Computed values

(101)-oriented α-cristobalite SiO₂ with a single-silanol surface concentration of 4.9 × 10¹⁴ cm⁻², surface O atom (bonded to H and Si, and to Hf of the adsorbate; level with the adsorbate-free surface's top heavy atom) beside the adsorbed product of the step O-HfCl3* + MeNH2 → O-HfCl2(NHMe)* + HCl (earlier: HfCl4 binds at O-H and loses Cl as HCl), at a coverage of 0.61/nm² / PBEsol ΔSCF on r²SCAN+rVV10 geometries (remark: its lab check passed, but had no case like this; the product may have lower forms) / O 1s binding energy (referenced to the vacuum level of the adsorbate-free surface, calibrated to one measured line): 539.45 eV / O 1s binding energy shift relative to the substrate peak: 1.51 eV